Task: estimate the r2SCAN+rVV10 result for Pt2InTe3 [P-3m1].
Answer: elastic constant (C11) 124 GPa, elastic constant (C12) 43.5 GPa, elastic constant (C13) 35.2 GPa, elastic constant (C33) 61.5 GPa, elastic constant (C44) 28.3 GPa and elastic constant (C14) 15.0 GPa

Q: What does r²SCAN give for Sc3SiTe2 [C2/m]?
A: The resistivity times mean free path along worst axis is 32.1 ×10⁻¹⁶ Ω m².

Q: What does r²SCAN give for SrScIrO6 [P312]?
A: The mean Bader basin volume (Sr) is 17.6 Å³, the mean Bader basin volume (Sc) is 8.4 Å³, the mean Bader basin volume (Ir) is 10.1 Å³ and the mean Bader basin volume (O) is 15.4 Å³.

Task: estimate the r²SCAN result for cubic La3Pt6Zn2 [Im-3m].
Answer: states at the Fermi level 0.49 per eV per atom